When an O atom (bonded to 2 In and 1 Ga at 1.89 to 2.13 Å) in amorphous indium-gallium oxide (1:2 In:Ga) (pristine, quenched model 7) is calculated with HSE06 on r2SCAN geometries (remark: such values missed their lab check; a learned potential made the glass), the ¹⁷O quadrupolar coupling constant C_Q is 5.74 MHz.
We ran transition-state theory on HSE06-D3(BJ)//r2SCAN+rVV10 with a ωB97M-V cluster correction on the etch step (*Ge)(*Si)SiCl2 + HCl(g) → (*Ge)SiCl3 + *SiH (HCl breaking the Si-Si back bond; once the site has reacted with 1 HCl) on Cl-terminated Si0.5Ge0.5(100)-(2×1) with one Cl per dimer atom (1.22 nm² slab model) (remark: r2SCAN+rVV10 missed its lab check on barriers; includes the strain of a crowded layer; one random arrangement of the alloy; other bonds change too) and found that its log10 of the elementary-step rate per free surface site in s⁻¹ from the gas at p = 1 Torr and T = 25 °C is -28.5, its log10 of the elementary-step rate per free surface site in s⁻¹ from the gas at p = 1 Torr and T = 250 °C is -15.2, its log10 of the elementary-step rate per free surface site in s⁻¹ from the gas at p = 1 Torr and T = 600 °C is -8.0, its log₁₀[k(25 °C)/s⁻¹] for reaction from the adsorbed complex is -22.4 and its log₁₀[k(250 °C)/s⁻¹] for reaction from the adsorbed complex is -8.2.
We ran HSE06 on vanadium in an interstitial position in rutile germania (P42/mnm, tetragonal) (in the lowest-energy configuration along its migration path) (remark: the supercell may bias an open shell's anisotropy; not checked against measurements) and found that its minimum eigenvalue of the elastic dipole tensor P(q = +3), electron chemical potential at the VBM (positive for a defect that expands the host) is 13.3 eV, its middle principal elastic dipole moment at charge +3, Fermi level at VBM (sign convention: positive expands the crystal) is 27.0 eV and its highest elastic dipole principal value for the defect with charge +3, Fermi level at the top of the valence band (expansion positive) is 42.2 eV.
We ran r2SCAN on an O atom (bonded to 2 In and 1 Ga; 3.09 Å from the defect) at an O vacancy holding two H (charge 0; as two H on metals; the missing O was bonded to 1 In, 1 Ga and 1 Zn; nearest metals Ga at 1.7 Å, Zn at 2.0 Å, In at 2.6 Å, Zn at 3.0 Å and In at 3.6 Å) in InGaZnO4 (amorphous, low density, 5.24 g/cm³) (remark: not checked against measurements; a learned potential made the glass; includes a lasting rearrangement of the glass; with the core hole its sign may differ) and found that its O 1s XPS binding energy shift (initial-state approximation) referenced to the mean of all O sites in the defect-free film is -0.41 eV and its O 1s binding energy shift in the initial-state approximation, relative to the same atom without the defect is 0.02 eV.
When a Si atom (bonded to 1 H at 1.47 Å, 2 Si at 2.34 to 2.35 Å and 1 Ge at 2.39 Å; bonded to the added H; 1.5 Å into the Si0.75Ge0.25 from the Si0.75Ge0.25/SiO2 interface at the channel's upper face) at a Si vacancy with added 4 H (charge 0; 3.0 Å into the Si0.75Ge0.25 from the Si0.75Ge0.25/SiO2 interface at the channel's upper face) in a stack of Si0.75Ge0.25(001) channel strained to Si with HfO2/SiO2 as gate dielectric is calculated with HSE06 ΔSCF (remark: atoms' shifts narrowly missed their lab check; one small model of the interface; the alloy is an ordered stand-in; the frozen core made Si's shifts 12% too large in test molecules), the Si 2p binding energy shift with respect to the same atom without the defect is -0.08 eV.
We ran rev-vdW-DF2 on r2SCAN+rVV10 geometries on one B atom on free-standing monolayer 1H-WS2 with two S vacancies, one in each face and as close as they can be (at the point of landing) and found that its total spin magnetic moment is 1 μB.
We ran r2SCAN+rVV10 with HSE06 band edges on copper replacing aluminum in ordered AlSb0.75As0.25 (P-43m, cubic) (ordered phase of the alloy, optimal growth conditions for incorporation, chemical potentials of -0.11 eV (Cu) and -0.48 eV (Al) relative to their elemental references) (remark: not checked against measurements) and found that its E_form at the VBM (q = 0) is 1.66 eV and its E_form at the VBM (q = -2) is 3.11 eV.
We ran r2SCAN+rVV10//rev-vdW-DF2 on the reaction Al(CH3)2Cl* → Al(CH3)2* + Cl* on Al-terminated RuAl(100) precovered with 2.5 Me-amd per nm² (1.61 nm² cell, Me-amd: N,N'-dimethylacetamidinate) (remark: the same calculation in rev-vdW-DF2 missed its lab check on clean surfaces' barriers; the saddle has no imaginary mode on a rigid slab; the layer rearranges into a higher form than its reference, and a lower one may exist) and found that its activation energy (Ea) relative to the adsorbed reactant state is 0.48 eV.